First-principles data

compound, symmetry, system, functional, remark, result
Ba2SrTeO6, C2/m, "(20-1) surface, ending in half a plane of Sr over BaO2, from the bulk band edges", HSE06, -, ionization potential 4.01 eV
CaN2F2, C2/m, "(001) surface, ending in N over N, from the bulk band edges", HSE06, -, ionization potential 10.27 eV
tetragonal strontium tin oxide, -, "substitutional nitrogen impurity at the oxygen site, 4a (0, 0, 0.25)", r2SCAN with HSE06 band edges, -, ε(3+/2+) − Ev 0.92 eV; Ec − ε(3+/2+) 2.56 eV; ε(2+/+) − Ev 1.07 eV; Ec − ε(2+/+) 2.41 eV; Ec − ε(+/0) 2.13 eV; ε(0/−) − Ev 2.32 eV
Cs₂RbYF₆, "Fm3̄m, #225", "(210) slab, top layer F, then RbYF₂ and, on the other side, top layer F, then 2 Cs", r2SCAN, -, occupied surface-state energy relative to the VBM 1.23 eV; isotropic part of the mean tensile surface stress 0.2 N/m
Sc₃Se₂S, "Immm, #71", "(011) slab, top layer a half layer of Sc, then Se", r2SCAN, -, "surface relaxation Δz of the outer Sc atoms (relative to the slab center, outward positive) -0.42 angstrom"
gallium orthovanadate, "Cmcm, #63", interstitial gallium, HSE06, further charges may be stable, ε(3+/2+) − Ev 1.16 eV; Ec − ε(3+/2+) 3.61 eV; ε(2+/+) − Ev 2.85 eV; Ec − ε(2+/+) 1.91 eV; ε(+/0) − Ev 3.87 eV; Ec − ε(+/0) 0.90 eV
chromium(II) orthophosphate, "P2₁/c, #14", "neutral vacant oxygen site, Wyckoff position 4e at (0.22, 0.67, 0.82), O-rich limit", r2SCAN+U, -, change in net magnetisation 0.0 μ_B
CuMn(PO₄)₂, "P2₁/m, #11", "(011) slab, top layer O, then Cu and O", r2SCAN, -, "calculated Eg,surf 0.32 eV"